Computed values

r2SCAN+rVV10 gives ReTcF8 in P4/mmm, tetragonal an E_f of -2.3 eV per atom. HSE06 predicts that LiPO3 (lithium metaphosphate) in Pbcm, orthorhombic has a calculated VBM–CBM gap of 7.4 eV. r2SCAN gives YFeC in P42/mmc, tetragonal an E_f of -0.3 eV per atom. r2SCAN predicts that ThIrAl in P-62m has a D_calc of 12.10 g/cm³, an energy above the lowest-energy combination of other phases of -70 meV atom⁻¹, a cohesion energy of 6.58 eV per atom and a density of states at the Fermi energy of 0.52 per eV per atom. PBE gives Ca2CuAlSi2 in Pmmn, orthorhombic a D_calc of 2.95 g/cm³, an energy above the lowest-energy combination of other phases of 21 meV atom⁻¹, a cohesion energy of 3.75 eV per atom and a density of states at the Fermi energy of 0.30 per eV per atom. r2SCAN gives PrInN2 in Pna21 an E_f of -0.7 eV per atom. r2SCAN predicts that Ir3Pt2B3 in P3m1, trigonal has a bulk modulus B_0 of 274 GPa. r2SCAN predicts that La3SbTe3 in C2, monoclinic has a D_calc of 6.66 g/cm³, an energy above the lowest-energy combination of other phases of -7 meV atom⁻¹ and a cohesion energy of 4.81 eV per atom. HSE06 gives Sr2LaTaO6 in R-3, rhombohedral a calculated VBM–CBM gap of 5.2 eV. r2SCAN predicts that MnCoRhSi in F-43m, cubic has an E_f of -0.6 eV per atom. r2SCAN+rVV10 gives CrOF in Cmcm, orthorhombic (remark: the magnetic order is undecided) a highest magnetic moment on any atom of 2.42 Bohr magnetons, a magnetisation μ_0M of 0.98 T and an energy by which FM order is favored over the best competing order of 0.0 meV per magnetic atom. PBE predicts that RbGd2CuO5 in P4/mbm has a net magnetic moment μ of 0.0 μ_B/atom.